crystal  case  method  remark  result
uncovered Pt(111) substrate  one impact of a neutral 4 eV Xe atom, polar angle of incidence 45°, impact parameters of 1.61 Å and 1.20 Å with respect to two first-layer Pt atoms, surface temperature 0 K, depth counted downward from the top host atom  r2SCAN molecular dynamics  one trajectory, not a mean  kinetic energy (KE) of the substrate atoms at a simulation time of 1.3 fs 0.00 eV; kinetic energy (KE) of the substrate atoms at a simulation time of 27.2 fs 0.00 eV; kinetic energy (KE) of the substrate atoms at a simulation time of 53.6 fs 0.00 eV; kinetic energy (KE) of the substrate atoms at a simulation time of 80.1 fs 0.00 eV; kinetic energy (KE) of the substrate atoms at a simulation time of 107.2 fs 0.02 eV; kinetic energy (KE) of the substrate atoms at a simulation time of 130.8 fs 0.18 eV
bare Si(100), with buckled dimers (p(2×2))  one impact of a neutral 15 eV Ar atom, incident along the normal, aimed at a point 0.1 Å from the middle of the widest gap between the top atoms, on a line that passes 2.00 Å from Si 1.4 Å below the top and 0.10 Å from Si 2.7 Å below the top, slab at 0 K, depths below the host's highest atom, negative above it  r2SCAN molecular dynamics  one trajectory, not a mean  kinetic energy (KE) of the substrate atoms at a simulation time of 87.7 fs 6.57 eV; kinetic energy (KE) of the substrate atoms at a simulation time of 212.7 fs 4.91 eV; kinetic energy (KE) of the substrate atoms at a simulation time of 338.7 fs 3.19 eV; kinetic energy (KE) of the substrate atoms at a simulation time of 464.7 fs 2.67 eV; kinetic energy (KE) of the substrate atoms at a simulation time of 587.7 fs 3.10 eV; kinetic energy (KE) of the substrate atoms at a simulation time of 629.7 fs 4.16 eV
uncovered W(100) substrate  one impact of a neutral 15 eV He atom, perpendicular impact on a slab at 0 K, lateral offsets of 0.77 Å from an uppermost W and 1.23 Å from W lying 1.5 Å below the top, depth positive below the highest host atom  r2SCAN molecular dynamics  one trajectory, not a mean  kinetic energy (KE) of the substrate atoms at a simulation time of 0.5 fs 0.00 eV; kinetic energy (KE) of the substrate atoms at a simulation time of 2.9 fs 0.00 eV; kinetic energy (KE) of the substrate atoms at a simulation time of 5.3 fs 0.00 eV; kinetic energy (KE) of the substrate atoms at a simulation time of 7.8 fs 0.00 eV; kinetic energy (KE) of the substrate atoms at a simulation time of 11.1 fs 0.16 eV; kinetic energy (KE) of the substrate atoms at a simulation time of 14.1 fs 0.51 eV